Calculations on antisite C on the Si sublattice complexed with a vanadium-for-Si substitution in 4H-silicon carbide (4H polytype, charge -1, spin 1, on the quasi-cubic site of Si and the quasi-cubic site of Si, about C1 symmetry, nucleus: Si with 4 C at 1.88 to 1.92 Å, 3.03 Å from the atom with the most spin) with PBEsol on HSE06 geometries yield a spin-up minus spin-down electron count in the atom's Voronoi cell of 0.015 electrons.

Calculations on the (Ti_Hf–N_i) defect complex in m-hafnium oxide (charge 0, spin 1/2, about C1 symmetry, nucleus: Hf with 7 O at 2.05 to 2.54 Å and 1 N at 2.45 Å, 2.45 Å from the atom with the most spin) with r2SCAN on HSE06 geometries (remark: this charge is never the stable one) yield a spin-up minus spin-down electron count in the atom's Voronoi cell of 0.018 electrons.